DFT results

oxygen vacancy near the a-SiO2/a-InGaZnO4 interface (model 2), 1.7 Å deep in a-SiO2, measured from interface 1
functional: DFT-HSE06
remark: one site in one model; one charge is only metastable; includes a wider rearrangement of the stack; this method missed its lab check
(0/-1) charge transition level above the VBM of amorphous InGaZnO4: 3.98 eV